Computed values

shorted FeCAP made of (111)-oriented Pca21 HfO2 and Ru(0001) electrodes, 6 cation planes thick, hcp Ru strained to fit the film, abrupt single-domain model, polarization counted from cubic fluorite, with 1/2 N added for each outermost cation at its top interface, polarized away from the top interface / HSE06 band edges on the r²SCAN+rVV10 line-up (remark: this method missed its lab check) / electron barrier Φe at the interface with negative bound polarization charge: 2.91 eV / EC − EF at the interface that the polarisation points towards: 2.74 eV / hole SBH at the interface on the tail side of the polarization vector: 3.20 eV / EF − EV at the interface that the polarisation points towards: 3.37 eV
(001)-oriented tetragonal P4mm BaTiO3 sandwiched between SrO-terminated SrRuO3(001) (bottom) and Pt(001) (top), with the electrodes shorted, 17 cation planes with TiO2 terminal layers, cubic perovskite SrRuO3 plus fcc Pt taking the film's in-plane lattice constant, abrupt single-domain, final polarization downward from spontaneous switching of the opposite starting polarity / LDA on r²SCAN+rVV10 geometries (remark: the same calculation in HSE06 missed its lab check; sensitive to spin; a band edge is near the Fermi level in r2SCAN+rVV10, so carriers may spill into the film) / electron barrier Φe at the interface with negative bound polarization charge: 0.25 eV / EC − EF at the interface that the polarisation points towards: -0.01 eV / hole SBH at the interface on the tail side of the polarization vector: 1.53 eV / EF − EV at the interface that the polarisation points towards: 1.79 eV
a shorted capacitor of tetragonal (P4mm) PbZr0.5Ti0.5O3 (001) between Co-ended CoAl(001) electrodes, 17 cation planes thick, ending in (Zr,Ti)O2, ordered alloy, CsCl-type CoAl strained to fit the film, abrupt single-domain model / PBEsol with a finer k-mesh on r²SCAN+rVV10 geometries (remark: the same calculation in HSE06 missed its lab check; sensitive to spin; a band edge is near the Fermi level in r2SCAN+rVV10, so carriers may spill into the film) / electron barrier Φe at the interface with negative bound polarization charge: 1.15 eV / EC − EF at the interface that the polarisation points towards: -0.01 eV / hole SBH at the interface on the tail side of the polarization vector: 1.26 eV / EF − EV at the interface that the polarisation points towards: 2.42 eV
shorted FeCAP made of (001)-oriented Pca21 ZrO2 and Mo(110) electrodes, 8 cation planes, body-centred cubic Mo strained to fit the film, ideally sharp interfaces, monodomain, P taken relative to cubic fluorite, top interface with 1/2 N added and 1/2 O removed per outermost cation, P toward the top interface / r²SCAN+rVV10 (remark: the same calculation in HSE06 missed its lab check) / electron barrier Φe at the interface with negative bound polarization charge: 1.34 eV / EC − EF at the interface that the polarisation points towards: 0.61 eV / hole SBH at the interface on the tail side of the polarization vector: 3.10 eV / EF − EV at the interface that the polarisation points towards: 3.83 eV
T-phase (P4mm) PbTiO3 (001) layer between two grounded Fe (001) contacts, ferroelectric thickness 17 cation layers, PbO terminal planes, bcc iron contacts strained to match the film, ideally abrupt interfaces, one domain / PBEsol with a finer k-mesh on r²SCAN+rVV10 geometries (remark: the same calculation in HSE06 missed its lab check; carriers spilled into the film in r2SCAN+rVV10, so barriers and fields reflect a pinned band edge, not the interface; electrons in the film probably pin an interface's barrier) / electron barrier Φe at the interface with negative bound polarization charge: 0.55 eV / EC − EF at the interface that the polarisation points towards: -0.02 eV / hole SBH at the interface on the tail side of the polarization vector: 1.12 eV / EF − EV at the interface that the polarisation points towards: 1.69 eV
MFM capacitor of tetragonal (P4mm) KNbO3 (001) with its Co-terminated CoAl(001) top and bottom electrodes shorted, 16 cation planes thick, ending in NbO2 below and KO above, CsCl-type CoAl strained to fit the film, abrupt single-domain model, polarized toward the top interface, reached by spontaneous reversal from the opposite polarity / PBEsol on r²SCAN+rVV10 geometries (remark: the same calculation in HSE06 missed its lab check; sensitive to the k-mesh; carriers spilled into the film in r2SCAN+rVV10, so barriers and fields reflect a pinned band edge, not the interface) / electron barrier Φe at the interface with negative bound polarization charge: 0.26 eV / EC − EF at the interface that the polarisation points towards: -0.23 eV / hole SBH at the interface on the tail side of the polarization vector: 1.29 eV / EF − EV at the interface that the polarisation points towards: 1.77 eV
(0001)-oriented wurtzite Zn0.67Mg0.33O between shorted (111)-oriented copper electrodes, 8 cation layers, ordered zigzag chains of the minority cation, mismatch taken up by straining the fcc Cu, abrupt interfaces, no domain walls / PBEsol on r²SCAN+rVV10 geometries (remark: the same calculation in HSE06 missed its lab check; a band edge is near the Fermi level in r2SCAN+rVV10, so carriers may spill into the film) / electron barrier Φe at the interface with negative bound polarization charge: -0.08 eV / EC − EF at the interface that the polarisation points towards: 0.20 eV / hole SBH at the interface on the tail side of the polarization vector: 1.70 eV / EF − EV at the interface that the polarisation points towards: 1.41 eV
short-circuited ZrB2/wz-Zn0.67Mg0.33O/ZrB2 heterostructure (B-terminated electrodes, all layers (0001)-oriented), 8-cation-layer monodomain film, minority cations ordered in zigzag chains, sharp interfaces, AlB2-structure ZrB2 electrodes strained to the film lattice / PBEsol with a finer k-mesh on r²SCAN+rVV10 geometries (remark: the same calculation in HSE06 missed its lab check; carriers spilled into the film in r2SCAN+rVV10, so barriers and fields reflect a pinned band edge, not the interface) / electron barrier Φe at the interface with negative bound polarization charge: -1.17 eV / EC − EF at the interface that the polarisation points towards: 0.78 eV / hole SBH at the interface on the tail side of the polarization vector: 2.76 eV / EF − EV at the interface that the polarisation points towards: 0.81 eV
MFM capacitor of tetragonal (P4mm) PbTiO3 (001) with its Ru-terminated RuAl(001) top and bottom electrodes shorted, thickness 16 cation planes, TiO2 at the lower interface and PbO at the upper, CsCl-type RuAl electrodes at the film's in-plane lattice constant, abrupt interfaces, one domain, P↓ pointing away from the top interface / TASK on r²SCAN+rVV10 geometries (remark: the same calculation in HSE06 missed its lab check; the electrode is strained by up to 8.0%; carriers spilled into the film in r2SCAN+rVV10, so barriers and fields reflect a pinned band edge, not the interface) / electron barrier Φe at the interface with negative bound polarization charge: 0.40 eV / EC − EF at the interface that the polarisation points towards: -0.23 eV / hole SBH at the interface on the tail side of the polarization vector: 2.13 eV / EF − EV at the interface that the polarisation points towards: 2.75 eV
short-circuited Pt(110)/Hf0.5Zr0.5O2(001)/Pt(110) capacitor with a monoclinic (P21/c) film, 8 cation planes thick, ordered alloy, clamped to the polar phase's lattice, twofold axis a along the polar phase's long axis, fcc Pt strained to fit the film, abrupt single-domain model / RPBE on r²SCAN+rVV10 geometries (remark: the same calculation in HSE06 missed its lab check; the electrode is strained by up to 5.7%; an electrode reconstructed) / electron barrier height averaged over both interfaces: 1.76 eV / mean Schottky barrier for holes at the two interfaces: 2.17 eV
shorted parallel-plate capacitor made of (0001)-oriented WZ Al0.75Y0.25N and (111)-oriented, zirconium-terminated ZrN electrodes, single-domain film of 8 cation layers, zigzag-chain ordering of the minority cation, abrupt interfaces, rocksalt ZrN coherently strained to the film / PBEsol with a finer k-mesh on r²SCAN+rVV10 geometries (remark: the same calculation in HSE06 missed its lab check; carriers spilled into the film in r2SCAN+rVV10, so barriers and fields reflect a pinned band edge, not the interface) / electron barrier Φe at the interface with negative bound polarization charge: -0.56 eV / EC − EF at the interface that the polarisation points towards: 1.00 eV / hole SBH at the interface on the tail side of the polarization vector: 3.27 eV / EF − EV at the interface that the polarisation points towards: 1.71 eV
(0001)-oriented wurtzite Al0.67Sc0.33N between shorted (111)-oriented niobium electrodes, 8 cation layers thick, ordered alloy with zigzag minority-cation chains, bcc Nb strained to match the film, abrupt interfaces, single domain / LDA on r²SCAN+rVV10 geometries (remark: the same calculation in HSE06 missed its lab check; the electrode is strained by up to 5.3%) / electron barrier Φe at the interface with negative bound polarization charge: 0.84 eV / EC − EF at the interface that the polarisation points towards: 0.61 eV / hole SBH at the interface on the tail side of the polarization vector: 1.91 eV / EF − EV at the interface that the polarisation points towards: 2.14 eV
T-phase (P4mm) PbTiO3 (001) layer between two grounded Cr (001) contacts, 16 cation planes thick, ending in TiO2 below and PbO above, bcc Cr strained to fit the film, abrupt single-domain model, polarized toward the top interface / r²SCAN+rVV10 (remark: the same calculation in HSE06 missed its lab check; carriers spilled into the film in r2SCAN+rVV10, so barriers and fields reflect a pinned band edge, not the interface) / electron barrier Φe at the interface with negative bound polarization charge: 0.38 eV / EC − EF at the interface that the polarisation points towards: -0.14 eV / hole SBH at the interface on the tail side of the polarization vector: 1.65 eV / EF − EV at the interface that the polarisation points towards: 2.17 eV
shorted metal-ferroelectric-metal structure of Pca2_1 ZrO2(001) with Ti-terminated TiN(111) as top and bottom electrodes, 8 cation planes thick, rock-salt TiN strained to fit the film, abrupt single-domain model, polarization counted from cubic fluorite, with 1/2 O removed and 1/2 F added for each outermost cation at its top interface, polarized toward the top interface / LDA on r²SCAN+rVV10 geometries (remark: the same calculation in HSE06 missed its lab check) / electron barrier Φe at the interface with negative bound polarization charge: 0.71 eV / EC − EF at the interface that the polarisation points towards: 0.57 eV / hole SBH at the interface on the tail side of the polarization vector: 3.12 eV / EF − EV at the interface that the polarisation points towards: 3.26 eV
short-circuited WN/wz-Zn0.67Mg0.33O/WN heterostructure (N-terminated electrodes, all layers (0001)-oriented), 8-cation-layer monodomain film, minority cations ordered in zigzag chains, sharp interfaces, NiAs-structure WN electrodes strained to the film lattice / LDA on r²SCAN+rVV10 geometries (remark: the same calculation in HSE06 missed its lab check; an electrode reconstructed; carriers spilled into the film in r2SCAN+rVV10, so barriers and fields reflect a pinned band edge, not the interface) / electron barrier Φe at the interface with negative bound polarization charge: 1.78 eV / EC − EF at the interface that the polarisation points towards: 1.23 eV / hole SBH at the interface on the tail side of the polarization vector: -0.10 eV / EF − EV at the interface that the polarisation points towards: 0.46 eV
shorted FeCAP made of (111)-oriented Pca21 ZrO2 and Ru(0001) electrodes, 6 cation planes thick, hcp Ru strained to fit the film, abrupt single-domain model, polarization counted from cubic fluorite, with 1 O added for each outermost cation at its top interface, polarized toward the top interface / PBEsol on r²SCAN+rVV10 geometries (remark: the same calculation in HSE06 missed its lab check) / electron barrier Φe at the interface with negative bound polarization charge: 1.39 eV / EC − EF at the interface that the polarisation points towards: 1.82 eV / hole SBH at the interface on the tail side of the polarization vector: 2.43 eV / EF − EV at the interface that the polarisation points towards: 2.00 eV
shorted metal-ferroelectric-metal structure of Pca2_1 Hf0.5Zr0.5O2(001) with Ti-terminated TiN(111) as top and bottom electrodes, 8 cation planes thick, ordered alloy, rock-salt TiN strained to fit the film, abrupt single-domain model, polarization counted from cubic fluorite, with La in place of all the outermost cations and 1/2 O removed for each outermost cation at its top interface, polarized toward the top interface / HSE06 band edges on the r²SCAN+rVV10 line-up (remark: this method missed its lab check; sensitive to spin) / electron barrier Φe at the interface with negative bound polarization charge: 1.33 eV / EC − EF at the interface that the polarisation points towards: 1.39 eV / hole SBH at the interface on the tail side of the polarization vector: 4.43 eV / EF − EV at the interface that the polarisation points towards: 4.37 eV
Pca2_1 Hf0.5Zr0.5O2(001) ferroelectric capacitor with RuAl(110) top and bottom electrodes in short circuit, 8 cation planes thick, ordered alloy, CsCl-type RuAl strained to fit the film, abrupt single-domain model, polarization counted from cubic fluorite, with 1 O added for each outermost cation at its top interface, polarized away from the top interface / RPBE on r²SCAN+rVV10 geometries (remark: the same calculation in HSE06 missed its lab check; an electrode reconstructed) / electron barrier Φe at the interface with negative bound polarization charge: 1.50 eV / EC − EF at the interface that the polarisation points towards: 1.58 eV / hole SBH at the interface on the tail side of the polarization vector: 2.67 eV / EF − EV at the interface that the polarisation points towards: 2.59 eV
shorted FeCAP made of (001)-oriented Pca21 Hf0.5Zr0.5O2 and Mo(110) electrodes, film 8 cation planes thick, ordered alloying, bcc Mo at the film's in-plane lattice constant, sharp monodomain, cubic fluorite reference for P, Pt monolayer substituting the top electrode's film-side first plane, polarization pointing from the bottom interface toward the top / PBEsol on r²SCAN+rVV10 geometries (remark: the same calculation in HSE06 missed its lab check; an electrode reconstructed) / electron barrier Φe at the interface with negative bound polarization charge: 1.57 eV / EC − EF at the interface that the polarisation points towards: 2.87 eV / hole SBH at the interface on the tail side of the polarization vector: 2.52 eV / EF − EV at the interface that the polarisation points towards: 1.23 eV
a shorted capacitor of polar (Pca21) HfO2 (111) between Pd(111) electrodes, 6 cation planes thick, fcc Pd strained to fit the film, abrupt single-domain model, polarization counted from cubic fluorite / HSE06 band edges on the r²SCAN+rVV10 line-up (remark: this method missed its lab check) / electron barrier Φe at the interface with negative bound polarization charge: 3.07 eV / EC − EF at the interface that the polarisation points towards: 2.90 eV / hole SBH at the interface on the tail side of the polarization vector: 3.04 eV / EF − EV at the interface that the polarisation points towards: 3.21 eV
shorted parallel-plate capacitor made of (0001)-oriented WZ Al0.67Sc0.33N and (111)-oriented, titanium-terminated TiN electrodes, 8 cation planes, ordered alloy, zigzag minority-cation chains, rock-salt TiN matched to film, abrupt, single domain, Mo-for-metal swap in the first electrode plane at the top interface, polarized away from the top interface / r²SCAN+rVV10 (remark: the same calculation in HSE06 missed its lab check; the electrode is strained by up to 5.6%; an electrode reconstructed) / electron barrier Φe at the interface with negative bound polarization charge: 0.88 eV / EC − EF at the interface that the polarisation points towards: 1.70 eV / hole SBH at the interface on the tail side of the polarization vector: 2.48 eV / EF − EV at the interface that the polarisation points towards: 1.66 eV
a shorted capacitor of polar (Pca21) Hf0.5Zr0.5O2 (001) between Ti(0001) electrodes, 8 cation planes thick, ordered alloy, hcp Ti strained to fit the film, abrupt single-domain model, polarization counted from cubic fluorite / spin-polarized r²SCAN+rVV10 on geometries relaxed without spin (remark: the same calculation in HSE06 missed its lab check; the film became distorted at an interface) / electron barrier Φe at the interface with negative bound polarization charge: 0.94 eV / EC − EF at the interface that the polarisation points towards: 0.45 eV / hole SBH at the interface on the tail side of the polarization vector: 3.64 eV / EF − EV at the interface that the polarisation points towards: 4.13 eV
a shorted capacitor of wurtzite Al0.67Sc0.33N (0001) between Mo(110) electrodes, 8 cation planes thick, ordered alloy with zigzag chains of the rarer cation, bcc Mo strained to fit the film, abrupt single-domain model, with 1/3 N removed and 1/3 O added for each outermost cation at its top interface, polarized away from the top interface / TASK on r²SCAN+rVV10 geometries (remark: the same calculation in HSE06 missed its lab check) / electron barrier Φe at the interface with negative bound polarization charge: 1.38 eV / EC − EF at the interface that the polarisation points towards: 1.78 eV / hole SBH at the interface on the tail side of the polarization vector: 2.63 eV / EF − EV at the interface that the polarisation points towards: 2.23 eV
a shorted capacitor of wurtzite Ga0.67Sc0.33N (0001) between N-ended VN(111) electrodes, 8 cation planes thick, ordered alloy with zigzag chains of the rarer cation, rock-salt VN strained to fit the film, abrupt single-domain model / r²SCAN+rVV10 (remark: the same calculation in HSE06 missed its lab check; an electrode reconstructed) / electron barrier Φe at the interface with negative bound polarization charge: 2.62 eV / EC − EF at the interface that the polarisation points towards: 2.26 eV / hole SBH at the interface on the tail side of the polarization vector: 0.83 eV / EF − EV at the interface that the polarisation points towards: 1.19 eV